Simulation summary

| Formula | Space group | Method | Remark | Result | experiment |
|---|---|---|---|---|---|
| Sr2ZnS3 | Pnma | HSE06 | - | electronic part of the relative permittivity (εel) 4.72; refractive index (RI) 2.17; birefringence Δn 0.031; reflectivity below the band gap 0.137; αe 18.8 Å³ per formula unit | - |
| monoclinic zinc orthoborate | - | r²SCAN | - | electronic part of the relative permittivity (εel) 3.04; ionic dielectric constant ε_ion 4.35; refractive index (RI) 1.74; birefringence Δn 0.108; reflectivity below the band gap 0.073; αe 11.8 Å³ per formula unit | Zn3(BO3)2 (phase not stated): refractive index 1.72 (at 589 nm, greatest principal value) |
| Mg4MnS5 | C2/m, #12 | HSE06 | - | electronic part of the relative permittivity (εel) 5.30; refractive index (RI) 2.30; birefringence Δn 0.005; reflectivity below the band gap 0.156; αe 24.8 Å³ per formula unit | - |
| BaSr3O4 | Cmmm, #65 | HSE06 | - | electronic part of the relative permittivity (εel) 3.46; refractive index (RI) 1.86; birefringence Δn 0.001; reflectivity below the band gap 0.091; αe 15.7 Å³ per formula unit | - |
| Na2TiO3 | C2/c | r²SCAN | - | electronic part of the relative permittivity (εel) 3.06; ionic dielectric constant ε_ion 6.45; refractive index (RI) 1.75; birefringence Δn 0.258; reflectivity below the band gap 0.074; αe 7.72 Å³ per formula unit | - |
| AgVWO6 | P-31c, #163 | r²SCAN | has imaginary modes | electronic part of the relative permittivity (εel) 9.17; refractive index (RI) 3.03; birefringence Δn 0.315; reflectivity below the band gap 0.253; αe 19.0 Å³ per formula unit; maximum polar LO phonon wavenumber 690 cm-1 | - |
| Mg4Sb2O9 | P-3c1 | HSE06 | - | electronic part of the relative permittivity (εel) 3.29; refractive index (RI) 1.81; birefringence Δn 0.003; reflectivity below the band gap 0.084; αe 16.7 Å³ per formula unit | - |
| AgSnVO5 | C2/c, #15 | HSE06 | - | electronic part of the relative permittivity (εel) 4.03; refractive index (RI) 2.01; birefringence Δn 0.103; reflectivity below the band gap 0.112; αe 13.0 Å³ per formula unit | - |